Simulation summary

Within PET-OMat-S (machine-learned potential), Ge2Pd2Y [I4/mmm] (uniaxial strain ε = -0.5% along [100]) (remark: without LO-TO splitting) is found to have a highest-frequency Γ mode without LO–TO splitting of 256 cm^-1. Within r2SCAN+rVV10, AlGa2N5Y2 [R-3m] is found to have a calculated energy gap of 1.4 eV.